We ran r2SCAN+rVV10 on PdErSb in F-43m and found that its bulk modulus K is 104 GPa.
We ran DFT-r2SCAN on CoZr₂Ge₂ in C2/m and found that its bulk modulus K is 147 GPa.
We ran derived from VASP (r2SCAN) and from the RPA on formation and cohesion (on r2SCAN's orbitals) on titanium diphosphide in Pnma and found that its ΔEf(RPA) − ΔEf(DFT) is 0.05 eV per atom.
When Cr4AlGeC2 in P-6m2 is calculated with DFT-r2SCAN, the volume per atom is 11 Å^3/atom.
When the (0 0 1) ZnTiHfN surface in Cmcm is calculated with DFT-r2SCAN, the work function is 3.6 eV.
When TlGaTe2 in I4/mcm is calculated with DFT-r2SCAN, the bulk modulus K is 25 GPa.
We ran DFT-r2SCAN on the (11-20) GaFe₆ surface in R-3m and found that its surface energy is 2.2 J m-2.
We ran r2SCAN+rVV10 on Ca₂SrN₂ in P-3m1 and found that its formation energy is -0.9 eV per atom.
We ran DFT-r2SCAN on Mn₃Ti₂Ge in P6₃/mmc and found that its volume per atom is 14 Å^3/atom.
When OsCa₃LiO₆ in R-3c is calculated with DFT-HSE06, the computed bandgap is 2.7 eV.
When SiAs₄Se₈ in F-43m is calculated with diffusion Monte Carlo on cohesion (with LDA's fixed nodes, against r2SCAN+rVV10), the DMC correction to E_coh is -0.24 eV per atom.
We ran DFT-r2SCAN on cesium chlorate in R3m and found that its density ρ is 3.66 g cm⁻³, its energy above the convex hull of competing phases is 90 meV/atom and its atomization energy per atom is 2.93 eV per atom. In the lab, CsClO3 (R3m) shows a density of 3.57 g/cm³.